DFT results

manganese monosulfide in I-4m2, No. 119, indium replacing manganese, substituted fraction x = 1/16 by r2SCAN+rVV10 → total magnetic moment per cell 4 μB, largest local magnetic moment (spin contribution) 4.251 μB
BaNbP2O8 in P-3m1, No. 164, silicon replacing phosphorus, substituted fraction x = 1/6 by optB88-vdW → near-Fermi-level density of states (DOS, window half-width ≈ 0.4 eV) 0.333 states/eV per atom
Mg4Co in I4/m, No. 87, cadmium replacing magnesium, substituted fraction x = 1/20 by AM05 → near-Fermi-level density of states (DOS, window half-width ≈ 0.4 eV) 0.569 states/eV per atom
SrMgCuF8 in Cm, No. 8 by HSE06 (remark: doubtful: it includes the strain energy of another functional's geometry) → enthalpy of mixing ΔH_mix from the C2/m end members Mg2CuF8 and Sr2CuF8 26.53 meV/atom
LiCl2 in P-1, No. 2, (100) surface plane, t_film = 10.5 Å by r²SCAN → EA 4.18 eV
ScAuZnAl in F-43m, No. 216, (110) surface plane, t_film = 4.5 Å by r2SCAN+D3(BJ)-ATM+SOC → electron work function 4.15 eV
MgIn2SnO6 in R3, neutral Sn vacancy, 40-atom cell, from the pure elements by SCAN (remark: doubtful: it includes the strain energy of another functional's geometry) → ΔEf 11.32 eV
VHf2NbC4 in C2/m, No. 12, (010) surface plane, t_film = 6.3 Å by GAM → calculated band gap 0.00 eV
Sc5As3 in P63/mcm, neutral Sc vacancy (8-fold site), 48-atom cell by HISS → near-Fermi-level density of states (DOS, window half-width ≈ 0.4 eV) 0.507 states/eV per atom
TaCr2 in Fd-3m, No. 227 by optB86b-vdW → near-Fermi-level density of states (DOS, window half-width ≈ 0.4 eV) 1.081 states/eV per atom
TaAu5 in Amm2, No. 38, (010) surface plane, t_film = 7.0 Å by PBEsol → electron work function 4.92 eV
NaRaIrH6 in F-43m, No. 216, neutral interstitial oxygen atom, 36-atom host supercell, chemical potentials taken from the elemental phases by PBEsol (remark: doubtful) → ΔEf 2.04 eV
Y2Sc2Cu4O4TeSe3 in I4mm, No. 107 by SCAN (remark: doubtful: it includes the strain energy of another functional's geometry) → E_form -2.07 eV/atom
ZrCoGe in P4/nmm, No. 129, (001) surface plane, t_film = 19.2 Å by TM → near-Fermi-level density of states (DOS, window half-width ≈ 0.2 eV) 0.776 states/eV per atom
ordered Sr0.5Ca0.5NbO3 in I-42m, No. 121, (100) surface plane, t_film = 11.2 Å by vdW-DF-C09 → near-Fermi-level density of states (DOS, window half-width ≈ 0.2 eV) 0.355 states/eV per atom
Na3Ba3PBi2 in P31m, No. 157, neutral bismuth-site vacancy, 27-atom supercell by DD-r2SCANH (remark: doubtful) → total magnetic moment per cell 1 μB
CaRuNiGa2 in I-4m2, No. 119 by PBEsol+DMFT → calculated band gap 0.00 eV
YPdBC in P4/nmm, No. 129 by r²SCAN → a-axis length 3.739 Å, length of lattice vector c 7.769 Å
Y6PSe3S2 in C2/m by r2SCAN+rVV10 → volume 22.6 Å3/atom
VHfTaC3 in P3m1, No. 156, neutral tantalum-on-vanadium antisite defect, 24-atom supercell by r²SCAN → average displacement of first-nearest-neighbor atoms away from the defect site 0.035 Å, displacement d_max of the most displaced host atom 0.039 Å
NiHfAs2, thin film exposing the (100) face, ~10 Å thick, indexed on the ordered crystal's axes, outermost As replaced by Sb by HSE06 → electron work function 4.33 eV
Ni2CuSb in Fm-3m, (110) surface, 10.4 Å film by HSE06 → calculated band gap 0.00 eV
SrYCuSeTe2 in Cmcm, Ni substituting for Cu, 1 in 6 by r²SCAN → total magnetic moment per cell 1 μB, largest local magnetic moment (spin contribution) 0.892 μB
Hf4TiCN4 in I4/m, neutral C interstitial, 30-atom cell by r²SCAN → near-Fermi-level density of states (DOS, window half-width ≈ 0.4 eV) 0.314 states/eV per atom
Bi2SbGaTe6 in Pm, No. 6 by rVV10 → volume 33.9 Å3/atom
TiRh3Au5 in Imm2, No. 44 by MS-PBEl (remark: doubtful: it includes the strain energy of another functional's geometry) → E_form -0.19 eV/atom
NdTeCl in P4/nmm by HSE06 → largest local magnetic moment (spin contribution) 2.864 μB
W2PtPd3 in Pmm2, No. 25, (110) surface plane, t_film = 4.5 Å by PBEsol → near-Fermi-level density of states (DOS, window half-width ≈ 0.2 eV) 0.803 states/eV per atom
In5AlAs3Sb3 in P3m1, No. 156, neutral antimony-on-arsenic antisite defect (site 2 of 3), 36-atom host supercell, chemical potentials taken from the elemental phases by HSE06 (remark: doubtful: it includes the strain energy of another functional's geometry) → ΔEf 0.25 eV
BaAs3 in P21/c, No. 14, (010) surface plane, t_film = 15.7 Å by HSEsol → electron work function 4.06 eV
Zr4CN3 in P-3m1, No. 164 by PET-OMat-S (machine-learned potential) → volume 12.4 Å3/atom
ordered ScSbS1.5Se1.5 in R3m, No. 160, nitrogen replacing sulfur (site 1 of 3), substituted fraction x = 1/12 by r2SCAN+rVV10 (remark: doubtful) → substitution energy 2.63 eV